According to r2SCAN+rVV10, Hf$_{2}$PbBaO$_{6}$ (P4/mmm) has a formation energy of -3.25 eV atom⁻¹.
At the r2SCAN level, MnHf$_{2}$Au$_{2}$F$_{14}$ (C2/m) shows a maximum spin magnetic moment on a single atom of 4.600 μ_B.
At the PBEsol level, VTaC$_{2}$ (P$\bar{6}$m2) (pressure: 3 GPa) shows a total density of states (TDOS) at E$_{F}$ of 0.408 states/eV per atom and a mean Fermi velocity ⟨v$_{F}$⟩ of 4.508 10⁵ m/s.
According to r2SCAN+D3(BJ), an ultrathin sheet of Sb$_{2}$SSeI$_{2}$ (isotropic in-plane strain of +3%) has an electron affinity of 4.48 eV.